| compound | space group | system | functional | remark | result |
|---|---|---|---|---|---|
| the gas-phase dissociative ionization e⁻ + SnOCl2 → SnOCl⁺ (rearranged) + Cl + 2 e⁻ | - | - | ωB97M-V//ωB97X-D3(BJ) | not checked against measurements | thermochemical threshold energy at 0 K 11.38 eV |
| MoBr3 adsorbed on the Mo(111) surface | - | - | RPBE//rev-vdW-DF2 | the same calculation in rev-vdW-DF2 missed its lab check; some starts fell apart, so it may be short-lived | adsorption energy (negative if bound) -5.61 eV; formation energy (against Mo(s), HBr(g) and H2(g)) -5.26 eV |
| the reaction CHCHCCH2O* + O* → CCHCCH2O* + OH* on Ru(10-11) | - | - | rev-vdW-DF2 | - | C-H distance in the transition state (breaking bond) 1.40 Å; H-O distance in the transition state (forming bond) 1.25 Å; magnitude of the transition state's imaginary frequency (rigid slab) 1538 cm-1; net Bader charge on the adsorbate in the transition state -1.76 e; zero-point correction to the forward barrier -0.14 eV |
| IrO2 | P4_2/mnm, tetragonal | ruthenium interstitial defect | r2SCAN | not checked against measurements | solution energy (against bulk Ru) 4.56 eV |